DFT results

Within DFT-PBE, ordered Cd0.25Zn0.75O (space group P3m1, trigonal) is found to have a formation energy from the elements of -1.45 eV atom⁻¹.
Within DFT-PBE, AlCo (space group Pmm2, orthorhombic) (starting from the Pm structure) is found to have a formation energy from the elements of -0.29 eV atom⁻¹. In the lab, AlCo (ξ) shows a formation enthalpy of -110 kJ/mol.
MnNi6Pd (space group P4/mmm, tetragonal) was studied in DFT-PBE, where its formation energy from the elements equals -0.03 eV atom⁻¹.
BiO6Sr2Ta (space group Pmm2, orthorhombic) was studied in revPBE, where its formation energy from the elements equals -2.29 eV atom⁻¹.
Within DFT-PBEsol, BrHg2P (space group R3m, rhombohedral) is found to have a formation energy from the elements of -0.14 eV atom⁻¹.
Within DFT-PBEsol, hexagonal BaZrSe3 (space group P63/mmc) is found to have a formation energy from the elements of -1.62 eV atom⁻¹.
Ga6Ir6Mg (space group P6/mmm, hexagonal) was studied in DFT-PBE (remark: doubtful: it includes the strain energy of another functional's geometry), where its formation energy from the elements equals -0.25 eV atom⁻¹.
SnZnSe2 (space group P4/mmm) was studied in DFT (LDA), where its formation energy from the elements equals 0.01 eV atom⁻¹.
Within rSCAN, AsSb3SeTe5 (space group Cm) (remark: doubtful: it includes the strain energy of another functional's geometry) is found to have a formation energy from the elements of -0.02 eV atom⁻¹.
Within DFT-PBE, ZrReS2Te2 (space group P-6m2) (remark: doubtful: it includes the strain energy of another functional's geometry) is found to have a formation energy from the elements of -0.57 eV atom⁻¹.
Within SevenNet-l3i5 (machine-learned potential), LaMgO4Sc (space group I4mm, tetragonal) is found to have a formation energy from the elements of -2.96 eV atom⁻¹.
AgCu2Sn (space group Fm-3m, cubic) was studied in DFT-PBEsol, where its formation energy from the elements equals 0.03 eV atom⁻¹.